## BaC2O4 (space group P-1)
r2SCAN shifted to the HSE06 gap results
refractive index at long wavelengths: 1.65
electronic permittivity: 2.73
refractive index at 589 nm: 1.67
birefringence at long wavelengths: 0.297
birefringence at 589 nm: 0.315
Abbe number: 52

## Tl2CeNpO6 (space group Fm-3m)
r2SCAN+U results
electrons per atom (filled shells, O 2p): 4.6
band centre from the valence band top (filled shells, O 2p): -2.27 eV